4H-SiC (space group P63mc), vacancy of Si next to interstitial H, 4H polytype, charge -1, spin 1, on the hexagonal site of Si, about C3v symmetry, nucleus: Si with 4 C at 1.83 to 1.91 Å, 1.83 Å from the atom with the most spin, mean of 6 alike | DFT-HSE06 (remark: the isotropic part lacks core polarization) | smallest-magnitude principal value of the ²⁹Si hyperfine tensor: 10.7 MHz | intermediate-magnitude principal value of the ²⁹Si hyperfine tensor: 11.7 MHz | largest-magnitude principal value of the ²⁹Si hyperfine tensor: 12.4 MHz
amorphous oxide with a metal composition of In:Ga:Zn = 2:2:1, O atom (bonded to 1 In and 2 Ga; 2.04 Å from the defect) at interstitial H (charge -1; as a hydroxyl; nearest metals Ga at 2.5 Å, In at 2.7 Å, Ga at 3.2 Å, In at 3.2 Å and Ga at 3.5 Å) | HSE06 on r²SCAN geometries (remark: such values missed their lab check; a learned potential made the glass; it may ionize in a larger cell; metals trap two of the electrons, and in HSE06 such forms are almost never as stable as charge +1; includes a lasting rearrangement of the glass) | ¹⁷O quadrupolar coupling constant C_Q: 3.67 MHz